Calculated properties

Task: estimate the PET-OMAD-S+D3(BJ) (machine-learned potential) result for AsLi2PZn2 (P-4m2).
Answer: alloy formation enthalpy from the F-43m parent compounds LiZnP and LiZnAs 4.328 meV/atom

Task: estimate the SCAN result for AsLi4P3Zn4 (P-43m).
Answer: alloy formation enthalpy from the F-43m parent compounds LiZnP and LiZnAs 3.509 meV/atom